At the PBE0 level, Ga2In2SbAs3 (C2) (remark: doubtful: it includes the strain energy of another functional's geometry) shows a ΔE_mix vs. I-42d InGaAs2 and I-42d InGaSb2 of 16.62 meV/atom.